First-principles data

bcc barium, r2SCAN lattice parameters and atomic positions by r2SCAN + spin-orbit coupling + Boltzmann transport with a constant relaxation time (remark: the same calculation in r2SCAN missed its lab check on Hall coefficients for a constant mean free path; the structure isn't fully relaxed) => ordinary weak-field Hall coefficient at 295 K (negative if electron-like) 7.68 ×10⁻¹⁰ m³/C
interstitial H solute at the symmetric Σ5 (210) grain boundary with tilt axis [001] in CsCl-structure RuAl, 2.51 solute atoms/nm² by PBEsol + Landauer transport (remark: the same calculation in r2SCAN missed its lab check on pure metals' clean boundaries; may not be converged) => specific resistance added to the clean boundary's 0.18 fΩ m², specific resistance 1.88 fΩ m², mean electron reflection probability 71.6 %, Landauer conductance per area 0.3807 ×10¹⁵ S/m²
amorphous Al2O3 surface with an OH density of 7.2 nm⁻², reaction [C6H5S]* + Mo(CO)6 → [C6H5S]Mo(CO)5* + CO at a full inhibitor layer of benzenethiol (bound by PhSH + OH* → C6H5S* + H2O; 2.7 per nm²), less one molecule per cell,, supercell area of 1.11 nm² by rev-vdW-DF2//r2SCAN+rVV10 (remark: not checked against measurements; one patch of a glass that a learned potential made; the slab has a lower form) => transition-state energy (relative to the separated reactants) 0.48 eV, activation barrier (from the adsorbed state) 1.05 eV, reaction energy (from the separated reactants to the adsorbed products) -0.12 eV, reaction energy (from the separated reactants to the separated products) 0.03 eV
rhodium (Rh) [Fm-3m], S_Rh by RPBE + defect scattering theory => residual resistivity in the dilute limit 4.25 μΩ cm per at.%
2H-molybdenum diselenide [P6_3/mmc], As_i by r2SCAN+rVV10 => Bader charge of the As atom (defect charge +3) 0.79 e, Bader charge of the As atom (defect charge +2) 0.62 e, Bader charge of the As atom (defect charge -1) -0.18 e
vapor-phase elimination of atomic O from CoOF2 to give CoF2 by CCSD(T)//ωB97X-D3(BJ) (remark: not checked against measurements; some of this molecule's thresholds have a large triples correction) => bond dissociation energy at 0 K 2.04 eV
freestanding (111)-oriented film of cubic ZrO2 (P-43m, 5 cation layers thick), at -6% biaxial strain, bare, held to its symmetry by r2SCAN+rVV10 (remark: not checked against measurements; keeps its phase only while its symmetry is held) => vacuum level at the polarization's positive face minus that at its negative face -0.18 eV
aluminum (Al) [Fm-3m], As_Al by r2SCAN + defect scattering theory => residual resistivity in the dilute limit 2.20 μΩ cm per at.%
silicon (Si), Mg_i, most stable geometry for each charge state by HSE (remark: unreliable, as a carrier is only weakly bound) => change in formation energy at a hydrostatic volume change of +1.5% (charge 0) -93 meV
OH adsorption complex on clean Mo(110), adsorbed without dissociation, 0.89/nm² by vdW-DF2 (remark: the same calculation in r2SCAN+rVV10 missed its lab check) => adsorption energy (negative if bound) -4.09 eV
t-Hf0.5Zr0.5O2 (101) slab in vacuum (P42/nmc, 6 cation layers), indexed on a 3.6 × 3.6 × 5.2 Å cell, Hf and Zr in alternate planes, bare, doped with 2 Gd for Hf and 1 O vacancy per 45 Å² cell, dopants in the outermost cation layer by one-shot HSE06 on r2SCAN+rVV10 orbitals and geometries (remark: the same calculation in r2SCAN+rVV10 missed its lab check; the doped film is only metastable; the doped film is only metastable with the dopants in the middle) => segregation energy from the film's middle (negative if favorable) -0.698 eV per Gd
bare anatase TiO2(101), ordered monolayer of the sulfonic acid C6H6O3S (R-SO3H → RSO3* + H*, R = phenyl, H* on a surface anion), 3.45 molecules per nm², 2 per cell by BEEF-vdW on rev-vdW-DF2 geometries (remark: not checked against measurements) => reaction energy per molecule (from the uncoated surface and the gas, negative if favourable) -1.50 eV
Al2Y [Fd-3m], r2SCAN lattice parameters and atomic positions by HSE => mean Fermi velocity 6.01 ×10⁵ m/s
3C-silicon carbide, Re_Si by r2SCAN with HSE06 band edges (remark: a charge may not be stable) => highest stable charge 3 e
gallium arsenide (GaAs), K_Ga, charge state -2, K relaxed off-center by HSE (remark: from a small supercell, whose images affect the defect strongly; rough, as an atom is too loosely held to be harmonic) => stretching force constant between K and As (the nearest As among the neighbors of K and of its starting site) 4.4 eV/Å², stretching force constant between K and As (the 2nd to 4th nearest As among the neighbors of K and of its starting site) 3.7 eV/Å²
amorphous In-Zn-O with In:Zn = 1:3, In atom (bonded to 4 O; to 5 O without the defect; 2.46 Å from the defect) at an O vacancy holding two H (charge +2; as one H on metal and a hydroxyl; the missing O was bonded to 2 In and 2 Zn; nearest metals Zn at 1.8 Å, Zn at 2.3 Å, In at 2.5 Å, In at 2.6 Å and Zn at 2.8 Å) by LAK on r2SCAN geometries (remark: such values missed their lab check, which had only other elements; a learned potential made the glass) => quadrupole coupling C_Q of ¹¹⁵In -152 MHz